Simulation summary

Within DFT-PBEsol, LaScAsTe (R3m, rhombohedral) is found to have a ρ_0λ averaged over transport directions of 21.73 10⁻¹⁶ Ω m², an ab-plane ρ × λ of 17.00 10⁻¹⁶ Ω m², an out-of-plane (c-axis) ρλ product of 49.05 10⁻¹⁶ Ω m², a Poisson's ratio (Voigt–Reuss–Hill average) of 0.258, a longitudinal wave speed c_L in a polycrystal of 4.534 km/s and a polycrystalline transverse sound velocity of 2.590 km/s.

Within DFT-PBEsol, Ca₂PtGaO₆ (R3̄, rhombohedral) (under 12 GPa) (remark: without LO-TO splitting) is found to have a highest-frequency Γ mode without LO–TO splitting of 793 1/cm.

Within SevenNet-l3i5 (machine-learned potential), Ti₃Ir₂CoAl₃ (P6̄2m, hexagonal) is found to have a formation enthalpy of -0.84 eV/atom.

Within rev-vdW-DF2, Ti₂Cu₃ (C2/m, monoclinic) is found to have a mean density of states in a window of roughly ±0.2 eV centred on E_F of 0.768 states/eV per atom.

Within DFT-PBEsol, WIr₇ (Fm3̄m, cubic) is found to have a frequency of the lowest Γ-point optical mode (negative values denote imaginary frequencies) of 97.58 1/cm, an EPC constant λ of 0.330 and an electronic mean free path at room temperature of 10.10 nm.

Within DFT-PBEsol, SrZnAsH (P3m1, trigonal) (remark: doubtful: two programs disagree under PBEsol) is found to have a conduction-band effective mass of 0.20 m₀.

La2PdSi3 (Pmm2) was studied in DFT-r2SCAN, where its first-shell Pd bond distance (max.) equals 2.420 Å.

Within PET-OMAD-S (machine-learned potential), Ge₃SSe₂ (C2/c, monoclinic) is found to have a V/N of 20.7 Å³ per atom.